Simulation summary

Compound & Space group & Functional & Result \\
\hline
Bi2RhS4 & #12 & r²SCAN & N(EF) with SOC 0.33 per eV per atom \\
Al3IrPt2Zr3 & #189 & r²SCAN & N(EF) with SOC 0.52 per eV per atom; binding energy per atom relative to free atoms (SOC included) 6.03 eV/atom \\
GaMg2Pt9 & #123 & r²SCAN & N(EF) with SOC 0.84 per eV per atom \\
Al5Au3La2 & #72 & r²SCAN & N(EF) with SOC 0.42 per eV per atom \\
PdPtZr & #63 & r²SCAN & N(EF) with SOC 0.52 per eV per atom \\
AlCa2Pt4Si3 & #115 & r²SCAN & N(EF) with SOC 0.53 per eV per atom; binding energy per atom relative to free atoms (SOC included) 5.27 eV/atom \\
La12Ni6Te & #204 & r²SCAN & N(EF) with SOC 1.21 per eV per atom \\
HfTiIr4Zn2 & P4/mmm & r²SCAN & N(EF) with SOC 0.09 per eV per atom; binding energy per atom relative to free atoms (SOC included) 5.68 eV/atom \\
In3PdPt4Sr2 & #115 & r²SCAN & N(EF) with SOC 0.50 per eV per atom \\
Au3Ca3Ge & #12 & r²SCAN & N(EF) with SOC 0.44 per eV per atom \\
PdPtRh2 & #99 & r²SCAN & N(EF) with SOC 1.48 per eV per atom \\
CaIrRh & #74 & r²SCAN & N(EF) with SOC 0.93 per eV per atom; binding energy per atom relative to free atoms (SOC included) 5.08 eV/atom \\